A Ga atom (bonded to 5 O; 2.75 Å from the defect) at interstitial H (charge -1; as H on metal; nearest metals Ga at 1.5 Å, Ga at 2.6 Å, Ga at 2.8 Å, Ga at 3.1 Å and Zn at 3.1 Å) in a-GaZnO (Ga:Zn = 2:1) was studied in DFT-r2SCAN (remark: such values missed their lab check; a learned potential made the glass; usually not the lowest form at this charge; includes a lasting rearrangement of the glass), where its quadrupole interaction constant C_Q of the ⁷¹Ga nucleus equals 14.9 MHz and its EFG asymmetry parameter η equals 0.69. Within DFT-r2SCAN, a Ga atom (bonded to 5 O; 2.63 Å from the defect) at interstitial H (charge -1; as H on metal; nearest metals Zn at 1.6 Å, Ga at 1.8 Å, Ga at 2.6 Å, Ga at 3.2 Å and In at 3.2 Å) in amorphous phase of In-Ga-Zn-O with 1:2:1 cation stoichiometry (remark: such values missed their lab check; a learned potential made the glass; usually not the lowest form at this charge; includes a lasting rearrangement of the glass) is found to have a quadrupole interaction constant C_Q of the ⁷¹Ga nucleus of -17.2 MHz and an EFG asymmetry parameter η of 0.62.